Task: estimate the r2SCAN result for Ag_i in 4H-SiC (P6_3mc) (4H polytype, charge state +1) (remark: such values missed their lab check).
Answer: initial-state EB(defective) − EB(pristine) for C 1s, averaged over 3 atoms 2.1 Å from the defect center 0.99 eV, initial-state EB(defective) − EB(pristine) for C 1s, averaged over 3 atoms 2.5 Å from the defect center 0.73 eV and initial-state EB(defective) − EB(pristine) for C 1s, averaged over 3 atoms 3.7 Å from the defect center 0.41 eV